HfCaSrGeO6 in F-43m
functional: DFT-PBE
remark: doubtful: the cell and its end members may not have kept one structure
enthalpy of mixing ΔH_mix from the Fm-3m end members Sr2HfGeO6 and Ca2HfGeO6: 2.428 meV atom⁻¹